Computed values

| Compound | Space group | Functional | Volume [Å^3/atom] |
|---|---|---|---|
| triclinic NbOF3 | P-1 | r²SCAN+rVV10 | 17 |